First-principles data

- orthorhombic BaPbSn₂O₆ (Amm2, #38), +0.5% biaxial strain in the (001) plane: PET-OMat-S (machine-learned potential) energy relative to the unstrained cell 0.496 meV/atom, mean in-plane stress, positive in tension 1.086 GPa
- Ca2Cu3Ga (R-3m): r2SCAN density 5.314 g/cm³, mean distance to the nearest neighbour 2.800 Å, lattice constant a 5.343 Å, lattice constant c 12.91 Å, mean distance from the Cu site to its 12 nearest neighbours 2.889 Å